{"formula": "GeO2", "sg": "Pna21", "xc": "r²SCAN", "calculated Eg of the non-polar reference phase [eV]": 4.01}
{"formula": "EuB4O7 (europium(II) tetraborate)", "sg": "#31", "xc": "r²SCAN", "calculated Eg of the non-polar reference phase [eV]": 0.45}
{"formula": "ZnMnTa2O8", "sg": "#5", "xc": "r2SCAN+U", "calculated Eg of the non-polar reference phase [eV]": 1.85}
{"formula": "Zn2MnSbO6", "sg": "#1", "xc": "r2SCAN+U", "calculated Eg of the non-polar reference phase [eV]": 1.51}
{"formula": "CaAl12O19", "sg": "P63mc", "xc": "r²SCAN", "calculated Eg of the non-polar reference phase [eV]": 5.42}
{"formula": "SiO2 (silica)", "sg": "#9", "xc": "r²SCAN", "calculated Eg of the non-polar reference phase [eV]": 5.86}
{"formula": "C-type vanadium(III) metaphosphate", "sg": "#9", "xc": "r2SCAN+U", "calculated Eg of the non-polar reference phase [eV]": 1.65}
{"formula": "InNb3O9", "sg": "#4", "xc": "r²SCAN", "calculated Eg of the non-polar reference phase [eV]": 3.05}
{"formula": "Sc(H2PO4)3 (scandium dihydrogen phosphate)", "sg": "#161", "xc": "r²SCAN", "calculated Eg of the non-polar reference phase [eV]": 5.78}
{"formula": "AlTaO4 (aluminum tantalate)", "sg": "#30", "xc": "r²SCAN", "calculated Eg of the non-polar reference phase [eV]": 3.47}
{"formula": "Cd2SeS", "sg": "#156", "xc": "r2SCAN+rVV10", "calculated Eg of the non-polar reference phase [eV]": 0.98}
{"formula": "Ge2ON2", "sg": "#36", "xc": "r²SCAN", "calculated Eg of the non-polar reference phase [eV]": 0.35}
{"formula": "KNbO3 (potassium niobate)", "sg": "#38", "xc": "r²SCAN", "calculated Eg of the non-polar reference phase [eV]": 1.94}
{"formula": "Sr4GeS5", "sg": "#79", "xc": "r2SCAN+rVV10", "calculated Eg of the non-polar reference phase [eV]": 2.05}
{"formula": "Sr2InGaO5", "sg": "#36", "xc": "r²SCAN", "calculated Eg of the non-polar reference phase [eV]": 2.04}